Simulation summary

compound & space group & system & method & remark & result \\
\hline
MgO (magnesia) & Fm$\bar{3}$m & point defect Re$_{\mathrm{Mg}}$, in its lowest form at each charge & DD-r²SCAN & the supercell may bias an open shell's anisotropy; not checked against measurements & gradient of formation energy against tensile biaxial strain, (001) plane, charge +2, p-type limit (E$_F$ at VBM) -94 meV/%; slope of defect formation energy vs. tensile strain, uniaxial stress along [110], charge +2, Fermi level at the valence band edge -44 meV/% \\
SiCl$_4$ on Si-terminated tetragonal MoSi$_2$(112) at an initial Si adatom coverage of 16.9 × 10¹⁴ cm⁻² & - & 1.24 nm² cell & rev-vdW-DF2 & the surface itself rearranges; the layer rearranges into a lower form than its reference; the layer has a lower arrangement that the search missed & q$_{Bader}$(ads) -0.06 e; adsorbate-induced work function change -0.09 eV; highest adsorbate normal-mode frequency (harmonic approximation) 594 1/cm \\
ZrO$_2$ with the antipolar Pbca structure & - & clamped to the polar phase's (011) plane at +2% biaxial strain, in its own lowest orientation & DFT-LDA & not checked against measurements & minimum pseudocubic lattice parameter 4.990 Å; intermediate pseudocubic lattice constant 5.050 Å; longest edge of the pseudocubic cell 5.318 Å \\
extra C atom at an interstitial site in a stack of amorphous HfO$_2$ between TiN(001) electrodes & - & in the electrode's outer plane at interface 1, 8.6×10¹³ per cm² & r2SCAN meta-GGA & one site in one model; not checked against measurements & formation energy at the electrode's Fermi level (against graphite) 1.90 eV \\
monoclinic HfO2 & P21/c & C on O's site next to Zr on Hf's site, charge +1, spin 1/2, on the O site with 3 Hf at a mean 2.08 Å, about C1 symmetry, nucleus: C with 1 O at 1.45 Å, 1 Zr at 2.14 Å and 1 Hf at 2.21 Å, part of the defect and with the most spin & PBEsol on HSE06 geometries & - & A$_{iso}$(¹³C) 71.6 MHz; dipolar part of the ¹³C hyperfine interaction, (A∥ − A$_{iso}$)/2 57.2 MHz; net spin within the atom's Voronoi cell 0.650 electrons \\
(101) face of α-cristobalite SiO$_2$ carrying 4.9 NH$_2$ per nm² & - & etch step (*O)SiF3 + HF(g) → *OH + SiF4(g) (HF breaking the last Si-O back bond; once the site has reacted with 2 HF), 1.63 nm² cell & transition-state theory on r²SCAN+rVV10 & this method missed its lab check on barriers; the surface is metastable, as it has a lower form & log10(r/s⁻¹) for barrier crossing per vacant site from the gas at 1 Torr and 250 °C -1.1; log10(r/s⁻¹) for barrier crossing per vacant site from the gas at 1 Torr and 600 °C 0.2; log10 of the elementary-step rate constant in s⁻¹ from the adsorbed state at T = 25 °C -6.4; log10 of the elementary-step rate constant in s⁻¹ from the adsorbed state at T = 250 °C 1.7; log10 of the elementary-step rate constant in s⁻¹ from the adsorbed state at T = 600 °C 6.0 \\
AlAs (F-43m) with Zn on 3.12% of the Al sites (6.8×10²⁰ cm⁻³) & - & periodic array of neutral dopants, at the undoped r2SCAN lattice, no spin-orbit coupling & LAK on r²SCAN geometries & not checked against measurements & valence-band shift ΔE$_v$ relative to the undoped crystal, aligned at the host cores 0.121 eV; valence-band-edge spectral weight after doping 91 %; Zn share of the VB edge 3.8 %; ΔE$_C$ on doping (host-core aligned) 0.062 eV; Bloch spectral weight of the CB edge 99 %; CBM weight on Zn 1.1 % \\
PtAl$_2$ (platinum dialuminide) & Fm$\bar{3}$m & vacancy-assisted Zr migration, on Al's site, paired with a vacancy of Al & optB86b-vdW on r²SCAN geometries & not checked against measurements & solute–vacancy binding energy (positive = attractive) 0.19 eV \\
Mo(CH$_2$CHCH$_2$)$_3$ on O/Mo(110) at an O precoverage of 9.1 atoms/nm² & - & 1.75 nm² cell & rev-vdW-DF2 & - & shortest adsorbate-surface Mo-Mo bond length 2.52 Å; closest C(ads)–Mo(surf) contact 2.21 Å; longest molybdenum-carbon bond length in the adsorbate 2.58 Å; longest intra-adsorbate C-C bond length 1.50 Å; longest molybdenum-hydrogen bond length in the adsorbate 2.12 Å; d(C–H) in the adsorbate 1.14 Å \\
CaMgSi$_2$O$_6$ with an amorphous structure & - & reaction Si-O + NH3 → Si-NH2 + H-O of one molecule with one Si-O bond, at one 1.7 Å bond picked for a low transition state, with the attacked Si bonded to 5 O, and the leaving O to 2 Si at an angle of 126° to the bond, with the molecule beside it, before it reacts & r²SCAN+rVV10 & a learned potential made the glass; other bonds change too & Si(attacked)–O(leaving) distance 1.71 Å; distance between the attacked Si and the N of the molecule 3.07 Å; distance of the transferred hydrogen atom from the molecule's nitrogen atom 1.01 Å; distance of the transferred hydrogen atom from the leaving oxygen atom 3.00 Å \\
a-Ga-Zn-O (cation ratio Ga:Zn = 2:1) & - & H atom (of a hydroxyl; nearest O at 0.979 and 2.10 Å; its O has Ga at 1.87 Å (which has 4 O), Zn at 2.06 Å (4 O), Ga at 2.32 Å (6 O)) at an O vacancy holding two H (charge +2; as one H on metal and a hydroxyl; the missing O was bonded to 2 Ga and 1 Zn; nearest metals Ga at 1.7 Å, Zn at 2.0 Å, Ga at 2.5 Å, Zn at 2.9 Å and Ga at 3.1 Å) & r2SCAN meta-GGA & such values missed their lab check, which had only other elements; a learned potential made the glass; includes a lasting rearrangement of the glass & NQCC C_Q for ²H 0.254 MHz; quadrupole asymmetry parameter η 0.02 \\
β-ZrF$_4$ (100) surface & - & reaction Zr(N2H4)2* + 4 F* → Zr vacancy + ZrF4(N2H4)2(g) at a top Zr atom (originally bonded to 6 F), 1.54 nm² cell & HSE06-D3(BJ)//r²SCAN+rVV10 & not checked against measurements; a state may be metastable & etch product desorption energy 3.89 eV \\
bare tetragonal SrTiO3(001), SrO-ended & - & recoil ejection of Sr from the surface, kick along the outward normal to the Sr atom, which has 8 Sr-O bonds to the surface and lies 0.19 Å below the highest atom, 1.21 nm² cell at 0 K & r2SCAN meta-GGA & not checked against measurements & energy to remove a neutral Sr atom to infinity without relaxation 11.04 eV \\
clean (110) surface of InAs & - & C atom (in C2H5; bonded to 2 H and C, and to In of the surface) of the adsorbed product of the step ZnEt2 → ZnEt* + Et*, coverage 0.64 per nm² & r²SCAN ΔSCF on r²SCAN+rVV10 geometries & its lab check passed, but had no case like this; the product may have lower forms & C 1s binding energy (referenced to the vacuum level of the adsorbate-free surface, calibrated to one measured line) 287.97 eV \\
the gas-phase protolysis WH2Cp2 + H2O2 → WH(OOH)Cp2 + H2 & - & - & ωB97X-D3(BJ) & - & reaction entropy ΔS$_r$ (298 K, 1 bar) -45.6 J/(mol K); ΔZPE of reaction -18.0 kJ/mol \\
V_Ga close to the coherent Al$_{0.25}$Ga$_{0.75}$N/GaN(0001) heterointerface, Al$_{0.25}$Ga$_{0.75}$N strained to GaN & - & 6.1 Å into the Al0.25Ga0.75N from interface 2, the N face, (000-1), of GaN against Al0.25Ga0.75N, at a site bonded to 4 N & HSE06 hybrid DFT & one site in one model; this method missed its lab check & isotropic N-14 hyperfine coupling constant of the atom with the largest spin density, charge state -1 17.4 MHz \\
Si (elemental silicon) & Fd$\bar{3}$m & interstitial Au at the 90° Shockley partial, Burgers vector 1/6⟨112⟩, line along ⟨110⟩, glide plane (111), core structure: glide set, with the single-period reconstruction, one defect per 15.4 Å of line & dielectric-dependent r²SCAN hybrid on r²SCAN geometries & the same calculation in r2SCAN missed its lab check; the clean core has a lower form, which was corrected for & dislocation binding energy of the defect with charge +1, positive if attractive 1.50 eV \\
amorphous InGaZnO4 with 6.9 OH per nm² & - & band of the O-H stretch of hydrogen-bonded OH bonded to In and Zn (one mode per cell) at the reacting site after the step O-H* + O-AlMe2* → (O)2AlMe* + CH4 (earlier: AlMe3 monomer binds at O-H and loses Me as CH4), 1.2 nm² cell & r²SCAN+rVV10 & such values missed their lab check in r2SCAN+rVV10; one small patch, and a learned potential made the glass; noisy force constants; the product may have lower forms & wave number (harmonic) 3660 1/cm; harmonic wavenumber ν̃ of the deuterated analogue (D instead of H) 2665 1/cm \\
oxygen vacancy close to the Ge(001)–GeO$_2$ interface in structural model 2 & - & 1.5 Å into the Ge from interface 1, total charge 0, reaction: Ge-Ge + H2 → Ge-H + H-Ge & HISS & one path at one site in one model; the products have a lower arrangement; not checked against measurements & reverse barrier 1.51 eV; reaction energy 1.23 eV \\
beta-gallia & C2/m & Fe$_{\mathrm{Ga}}$-N$_{\mathrm{O}}$, charge +1, spin 5/2, on the Ga site with 6 O at a mean 2.00 Å and the O site with 3 Ga at a mean 1.87 Å, about Cs symmetry, nucleus: O with 2 Ga at 1.83 to 1.95 Å and 1 Fe at 1.94 Å, 1.94 Å from the atom with the most spin, mean of 2 alike & DD-PBE0 on HSE06 geometries & - & isotropic hyperfine interaction with the oxygen-17 nucleus -13.7 MHz; ¹⁷O dipolar hyperfine coupling T (A∥ = a$_{iso}$ + 2T) -2.09 MHz; ¹⁷O quadrupolar coupling constant C$_Q$ 4.05 MHz; net spin within the atom's Voronoi cell 0.143 electrons \\
In-Ga-Zn oxide (amorphous, 1:1:4 metal atomic ratio) & - & O atom (neighbours Zn at 1.94 Å (which has 4 O), Zn at 2.02 Å (4 O), Zn at 2.13 Å (3 O), In at 2.15 Å (5 O); 2.59 Å from the defect) at an O vacancy (charge 0; the missing O was bonded to 1 In and 3 Zn; nearest metals Zn at 1.5 Å, Zn at 1.6 Å, Zn at 1.6 Å, In at 2.4 Å and Zn at 3.6 Å), 1 eV broadening, energy scale calibrated to ZnO's measured peak & r²SCAN with a full core hole & such values missed their lab check; a learned potential made the glass & X-ray absorption onset E$_{onset}$ at the O K edge (0.25 Mb criterion) 531.84 eV; centroid energy of the O K-edge absorption spectrum between 528 and 548 eV 538.47 eV; photon energy of the 1st of 2 absorption maxima at the oxygen K edge 534.4 eV; hν at the 2nd of 2 O K-edge absorption maxima 542.3 eV \\
Pca2₁ Hf$_{0.75}$Zr$_{0.25}$O$_2$ with 3.12% Sr on cation sites, compensated by vacancies on 1.56% of O sites & - & stress-free, one quasi-random Hf23Zr8SrO63 cell, uniform polarization reversal with the polar and spacer layers swapping roles & DFT (PBEsol) & not checked against measurements; another path to the same state is lower & energy barrier for polarization reversal 96.0 meV per formula unit \\
hydroxylated anatase TiO$_2$(001) at a terminal OH coverage of 4.7 nm⁻² & - & C atom (in C11H18OTi; bonded to 3 C and Ti; one of 5 alike) of the adsorbed product of the step O-H* + O-Ti(C5Me5)(OMe)2* → (O)2Ti(C5Me5)(OMe)* + MeOH (earlier: Ti(C5Me5)(OMe)3 binds at O-H and loses OMe as MeOH), coverage 0.78 per nm² & PBEsol ΔSCF on r²SCAN+rVV10 geometries & its lab check passed, but had no case like this; the real surface's full reconstruction is left out; the product may have lower forms & C 1s binding energy (referenced to the vacuum level of the adsorbate-free surface, calibrated to one measured line) 289.93 eV \\
V$_2$AlC (vanadium aluminium carbide) & P6$_3$/mmc & added Nb atom, having taken the site of one V, which it pushed off & r2SCAN meta-GGA & - & Nb site moment, m(Nb) 0 Bohr magnetons; Ω$_{rel}$ 20.9 Å3; minimum Nb-C distance 2.13 Å; minimum Nb-Al distance 2.72 Å \\
gaseous GaMe3(NCMe) & - & name: (acetonitrile)trimethylgallium & binary-encounter-Bethe (BEB) theory on G0W0 levels//ωB97X-D3(BJ) & not checked against measurements & 10 eV total electron ionisation (EI) cross-section 0.388 Å²; 12 eV total electron ionisation (EI) cross-section 1.05 Å²; 15 eV total electron ionisation (EI) cross-section 3.29 Å²; 20 eV total electron ionisation (EI) cross-section 7.73 Å²; 30 eV total electron ionisation (EI) cross-section 14.2 Å²; 50 eV total electron ionisation (EI) cross-section 19.3 Å² \\
Ru(tmm)(CO)3 adsorbed on Ru(10-15) precovered with 8.9 O per nm² & - & 1.69 nm² cell, tmm: trimethylenemethane & optB88-vdW//rev-vdW-DF2 & the same calculation in rev-vdW-DF2 missed its lab check on clean surfaces; the layer rearranges into a higher form than its reference, and a lower one may exist; an adsorbed state may be short-lived; the layer has a lower arrangement that the search missed; the search may have missed a lower arrangement of the layer & chemisorption or physisorption energy (negative if bound) -2.71 eV \\
Zr$_2$Al$_2$O$_7$ with an amorphous structure & - & reaction Al-O + H2 → Al-H + H-O of one molecule with one Al-O bond, at one 1.86 Å bond picked for a low transition state, with the attacked Al bonded to 5 O, and the leaving O to 2 Al and 2 Zr at angles of 90°, 132° and 140° to the bond & PBE0-D3(BJ) on r²SCAN+rVV10 geometries & not checked against measurements; a learned potential made the glass; the search is unsure in glasses with a metal & pre-reactive complex energy relative to the separated reactants (free molecule and empty glass) 0.79 eV \\
Mg-doped AlSb (F-43m, 2.7×10²⁰ cm⁻³, 1.56% of Al sites substituted) & - & periodic array of neutral dopants, at the undoped r2SCAN+rVV10 lattice, no spin-orbit coupling & TASK on r²SCAN geometries & the same calculation in HSE06 missed its lab check & optical m* for p-type carriers 0.418 m₀; unscreened plasma frequency 0.940 eV \\
NbC (niobium(IV) carbide) & Fm$\bar{3}$m & Ir$_{\mathrm{i}}$ migration & r2SCAN meta-GGA & - & q$_{Bader}$(Ir) at the transition state -0.33 e; magnetic moment of Ir at the transition state 0 Bohr magnetons; relaxation volume ΔV$_{rel}$ at the transition state 25.5 Å3; minimum Ir-C distance at the transition state 1.93 Å; minimum Ir-Nb distance at the transition state 2.17 Å \\
Mn_i in amorphous HfSiO$_4$ & - & charge +4, mean over cells' lowest sites & r2SCAN meta-GGA & a learned potential made the glass; charge or spin leaves the guest in some cells & Bader charge on the Mn atom 1.93 e; total spin moment of the cell 3 Bohr magnetons \\
MoO$_2$Cl$_2$ on the bare copper (110) surface & - & coverage 0.93 per nm², reacted: split into MoO2Cl (on Cu) and Cl (on Cu), 1 Mo-Cl bond opened & vdW-DF2 & the same calculation in r2SCAN+rVV10 missed its lab check; other products may be lower & adsorption energy with surface reaction, referenced to the gas-phase molecule (exothermic negative) -1.45 eV \\
wurtzite-structure AlN containing 12.5 at.% gallium and 12.5 at.% lutetium relative to total cations & - & stress-free, one quasi-random Al36Ga6Lu6N48 cell, uniform polarization reversal through the layered hexagonal structure & HSE06 on r²SCAN+rVV10 geometries & not checked against measurements & energy barrier for polarization reversal 230.2 meV per formula unit \\